DFT results

formula	symmetry	system	method	result
GaAlY2O6	R3	-	PBE0@PBE	calculated band-gap energy 7.52 eV
CuAgS	Pnma	(010) facet, 5.9-Å-thick slab	DFT (PBEsol)	E_vac − E_VBM 5.37 eV
2H-VS2	-	two-dimensional (2D) nanosheet, layer count 4	DFT-LDA	calculated band-gap energy 0.00 eV
Al2O3	-	(0001)-oriented film, thickness ≈ 13 Å, In substituted for the outermost Al	HSE06@PBE	electron affinity (EA) 2.14 eV